Simulation summary

ZrSiO4 (I41/amd), F on O's site next to interstitial H, in its lowest form at each charge by HSE06 (remark: the supercell may bias an open shell's anisotropy; not checked against measurements) -> thermodynamic transition level ε(0/-1) relative to the valence band maximum at a hydrostatic volumetric strain of -1.5% 6.124 eV, thermodynamic transition level ε(0/-1) relative to the valence band maximum at a hydrostatic volumetric strain of +1.5% 5.959 eV, (0/-1) charge transition level above the VBM at -2% biaxial strain in the (001) plane 6.188 eV, (0/-1) charge transition level above the VBM at +2% biaxial strain in the (001) plane 5.876 eV, thermodynamic transition level (0/-1) relative to the valence band maximum, uniaxial stress along [100] giving -1% strain, energetically preferred orientation 6.075 eV, thermodynamic transition level (0/-1) relative to the valence band maximum, uniaxial stress along [100] giving +1% strain, energetically preferred orientation 6.003 eV
NiO(100) at zero adsorbate coverage, etch step *Ni + *OH + HBr(g) → *Ni-Br + H2O(g) (HBr turning OH into H2O; once the site has reacted with 1 HBr), 1.38 nm² cell by rev-vdW-DF2//r2SCAN+rVV10 (remark: not checked against measurements; includes a rearrangement after desorption; no Hubbard U) -> desorption energy (E_des) of the gas-phase product -0.36 eV
niobium disilicide (NbSi₂) (P6₄22, No. 181), (112̄1) surface plane, outer planes as cut: NbSi/Si/NbSi2/NbSi at depths of 0.0/0.1/0.4/0.8 Å by optB88-vdW//rev-vdW-DF2 (remark: not checked against measurements) -> surface energy 1.99 J m-2
surface-fluorinated rutile TiO₂(110) with F coverages of 5.2 nm⁻² (terminal) and 5.2 nm⁻² (bridging), etch step *TiF2 + *O + HF(g) + HF(g) → *TiF2-F + *O-H + HF(g) (HF splitting its H-F bond over TiF2 and O, with a second HF as the proton's relay), at a site where one Ti atom starts bonded to O at 1.86, O at 1.90, O at 1.90, O at 2.02, F at 1.97, F at 1.97 Å, 1.15 nm² cell by r2SCAN+rVV10 (remark: not checked against measurements; sensitive to the slab's thickness; the surface is metastable, as it has a lower form) -> E_ads of both molecules together before reaction (negative if bound) -0.69 eV, reaction energy from the separated reactants to the separated products 0.43 eV, final-state energy before desorption, relative to the separated reactants 0.01 eV
dissociative electron attachment to gas-phase HOCO yielding CO₂⁻ + H, parent molecule: hydroxyformyl radical by ωB97M-V//ωB97X-D3(BJ) (remark: not checked against measurements) -> 0 K thermochemical limit for the reaction 0.48 eV
pristine Mo(110) surface, reaction WCl4* → WCl3* + Cl* (further dissociation; following WCl5 → WCl4* + Cl*; the grafted W is bonded to four Mo of the surface), 1.12 nm² cell by rev-vdW-DF2//r2SCAN+rVV10 (remark: not checked against measurements) -> barrier height 0.16 eV
alpha-quartz SiO2 (P3221), Pb on Si's site, net spin 0 μB at charge 0 and 1 μB at charge -1 by r2SCAN + one-dimensional multiphonon theory with HSE06 coupling (remark: depends on where the coupling is taken; such values missed their lab check badly, and real capture can be far faster) -> electron capture cross section by direct multiphonon emission at 300 K for the defect in charge state 0 1e-19 cm²
gas-phase reaction ZnH(OiPr) → ZnH(OH) + propene by transition-state theory on r2SCAN-D4//PBE0-D3(BJ) (remark: not checked against measurements) -> common logarithm of the unimolecular rate coefficient in the high-pressure limit (s⁻¹), 200 °C -12.4, common logarithm of the unimolecular rate coefficient in the high-pressure limit (s⁻¹), 300 °C -7.8, common logarithm of the unimolecular rate coefficient in the high-pressure limit (s⁻¹), 400 °C -4.5
β-Si₃N₄(0001) with surface densities of 6.0 nm⁻² for NH₂ and 6.0 nm⁻² for NH, band of the C-H stretch of CH3 bonded to N (the higher in wavenumber of 2 such; 2 modes per cell) at the reacting site after the step N-H* + SiMe2(NMe2)2 → N-SiMe2(NMe2)* + HNMe2, 1.5 nm² cell by PBEsol (remark: such values missed their lab check in r2SCAN+rVV10; the product may have lower forms) -> harmonic vibrational frequency (intensity-weighted average) 2914 1/cm
the gas-phase dissociation PCl2(SH) → PCl(SH) + Cl by ωB97M-V//ωB97X-D3(BJ) (remark: not checked against measurements) -> 0 K bond dissociation energy 3.30 eV
amorphous In-Zn oxide (In:Zn = 1:3), Zn atom (bonded to 4 O; 3.70 Å from the defect) at an O vacancy (charge +2; the missing O was bonded to 4 Zn; nearest metals Zn at 2.4 Å, Zn at 2.5 Å, Zn at 2.5 Å, Zn at 2.6 Å and Zn at 2.8 Å) by HSE06 on r2SCAN geometries (remark: such values missed their lab check; a learned potential made the glass) -> ⁶⁷Zn quadrupolar coupling constant C_Q 16.6 MHz
the gas-phase dissociative electron attachment e⁻ + BH(NMe2)2 → BH(NMe2)⁻ + NMe2 by r2SCAN-D4//ωB97X-D3(BJ) (remark: not checked against measurements) -> 0 K thermochemical limit for the reaction 4.68 eV
isolated Ne⁰–Pb⁰ atom pair, lowest electronic state found, classical scattering by the repulsive part of the potential, by centre-of-mass energy by scalar-relativistic r2SCAN (remark: not checked against measurements) -> σMT(E = 100 eV) 3.78 Å², σMT(E = 300 eV) 2.29 Å², σMT(E = 1000 eV) 1.16 Å², σMT(E = 3000 eV) 0.572 Å²
IGZO (InGaZnO₄) (P2/m, No. 10), vacant indium site, Ga and Zn ordered in rows, charge 0, spin 1/2, on the In site with 6 O at a mean 2.19 Å, about C1 symmetry, nucleus: Ga with 4 O at 1.80 to 1.97 Å, 2.31 Å from the atom with the most spin by HSE06 (remark: the state is in doubt; the isotropic part lacks core polarization) -> gallium-69 hyperfine parameter along the principal axis of weakest coupling -12.6 MHz, intermediate-magnitude principal value of the ⁶⁹Ga hyperfine tensor -14.6 MHz, ⁶⁹Ga principal hyperfine coupling constant (largest in magnitude) -14.8 MHz
gas-phase electron-impact dissociative ionization MoH₂F₄ + e⁻ → F⁺ + MoH₂F₃ + 2e⁻ by B2GP-PLYP-D3(BJ)//ωB97X-D3(BJ) (remark: not checked against measurements) -> 0 K thermochemical limit for the reaction 21.04 eV
hydrogen-passivated Si₀.₅Ge₀.₅(100)-2×1 surface with a single H bonded to every dimer atom, etch step (*Ge)2(*GeH)Si(OH) + H2O(g) + H2O(g) → (*Ge)(*GeH)Si(OH)2 + *GeH + H2O(g) (H2O breaking the Si-Ge back bond, with a second H2O as the proton's relay), at the Si that starts bonded to O at 1.66, Ge at 2.39, Ge at 2.39 and Ge at 2.46 Å, whose 2.39 Å bond breaks, 1.22 nm² cell by HSE06-D3(BJ)//r2SCAN+rVV10 (remark: its k-points omit Γ, so the gap may be too wide; one random arrangement of the alloy) -> calculated pre-reaction bandgap of the thin slab with surface states 2.03 eV, slab HOMO energy vs. vacuum before the reaction step -5.14 eV, vacuum-aligned LUMO level of the starting slab -3.10 eV, calculated thin-slab band gap including surface states at the transition state 1.85 eV, calculated band gap Eg of the thin slab after reaction (surface states included, any gas-phase product removed) 2.13 eV, E_HOMO of the reacted slab (E_vac = 0, any gas product removed) -5.17 eV